First-principles data

According to r²SCAN+rVV10, chlorine replacing oxygen (site 1 of 2) in paramontroseite VO2 (1 in 16) has a ΔE_sub of 2.48 eV.